Computed values

## Mo2Al in Fm-3m
DFT-LDA results
density: 7.187 g/cm³
mean distance to the nearest neighbour: 2.542 Å
lattice constant a: 5.870 Å
mean distance from the Al site to its 8 nearest neighbours: 2.542 Å

## WSeTe in P-3m1
PBE+D3(BJ) results
density: 9.826 g/cm³
mean distance to the nearest neighbour: 2.604 Å
lattice constant a: 3.388 Å
lattice constant c: 13.27 Å
mean distance from the W site to its 6 nearest neighbours: 2.632 Å

## Al3GaSb2As2 in Fmm2
DFT (PBE) results
density: 4.213 g/cm³
mean distance to the nearest neighbour: 2.559 Å
lattice constant a: 8.455 Å
lattice constant b: 8.465 Å
lattice constant c: 11.98 Å
mean distance from the Sb site to its 4 nearest neighbours: 2.657 Å

## InGaSe3 in P63/mmc
r2SCAN meta-GGA results
density: 5.618 g/cm³
mean distance to the nearest neighbour: 2.597 Å
lattice constant a: 4.187 Å
lattice constant c: 16.41 Å
mean distance from the Se site to its first shell of neighbours: 2.677 Å

## Sb4PO4I in C2/m
r2SCAN meta-GGA results
density: 6.235 g/cm³
mean distance to the nearest neighbour: 2.272 Å
lattice constant a: 12.59 Å
lattice constant b: 3.765 Å
lattice constant c: 8.236 Å
β of the conventional cell: 104.7 °

## SnSi2O6 in C222
DFT (PBEsol) results
density: 3.073 g/cm³
mean distance to the nearest neighbour: 1.654 Å
lattice constant a: 5.217 Å
lattice constant b: 9.554 Å
lattice constant c: 5.874 Å
mean distance from the Sn site to its 4 nearest neighbours: 1.928 Å

## GaY2N3 in P3m1
DFT (PBE) results
density: 4.949 g/cm³
mean distance to the nearest neighbour: 2.118 Å
lattice constant a: 3.687 Å
lattice constant c: 16.51 Å
mean distance from the Y site to its 4 nearest neighbours: 2.243 Å

## MoNb2N3 in P-3m1
DFT (PBE) results
density: 8.507 g/cm³
mean distance to the nearest neighbour: 2.182 Å
lattice constant a: 3.108 Å
lattice constant c: 7.554 Å
mean distance from the Mo site to its 6 nearest neighbours: 2.194 Å

## Ti2Ta2Al5Ni in P4mm
DFT (PBEsol) results
density: 7.117 g/cm³
mean distance to the nearest neighbour: 2.707 Å
lattice constant a: 2.811 Å
lattice constant c: 19.23 Å
mean distance from the Al site to its first shell of neighbours: 2.911 Å

## ordered Ga2Se0.5Te2.5 in R-3m
rev-vdW-DF2 results
density: 6.392 g/cm³
mean distance to the nearest neighbour: 2.784 Å
lattice constant a: 4.053 Å
lattice constant c: 54.56 Å
mean distance from the Ga site to its 6 nearest neighbours: 2.837 Å

## Sn2Cd2Se3Te in Pmmm
DFT (PBE) results
density: 6.361 g/cm³
mean distance to the nearest neighbour: 2.949 Å
lattice constant a: 4.250 Å
lattice constant b: 5.937 Å
lattice constant c: 8.555 Å
mean distance from the Cd site to its 6 nearest neighbours: 3.000 Å

## NaBiTeSe in P3m1, ordered P3m1 structure with 50% unlike-atom pairs
DFT (PBE) results
density: 4.813 g/cm³
mean distance to the nearest neighbour: 2.890 Å
lattice constant a: 5.152 Å
lattice constant c: 26.33 Å

## Ge3As4 in Fd-3m
DFT (PBE) results
density: 5.317 g/cm³
mean distance to the nearest neighbour: 2.552 Å
lattice constant a: 10.89 Å
mean distance from the As site to its 4 nearest neighbours: 2.605 Å

## B2 MgTl in Pm-3m, -0.75% (001) biaxial strain
DFT (PBEsol) results
density: 8.085 g/cm³
mean distance to the nearest neighbour: 3.125 Å
shortest distance from Mg to its first shell of neighbours: 3.125 Å
longest distance from Mg to its first shell of neighbours: 3.125 Å
strain normal to the (001) plane: 0.828 %

## Ni4GeSi3 in Pm
DFT (PBE) results
density: 6.451 g/cm³
mean distance to the nearest neighbour: 2.305 Å
lattice constant a: 5.266 Å
lattice constant b: 3.366 Å
lattice constant c: 5.688 Å
β of the conventional cell: 90.11 °

## ZrSiC2 in P3m1
DFT (PBEsol) results
density: 4.521 g/cm³
mean distance to the nearest neighbour: 1.978 Å
lattice constant a: 3.309 Å
lattice constant c: 16.65 Å
mean distance from the Zr site to its 4 nearest neighbours: 2.132 Å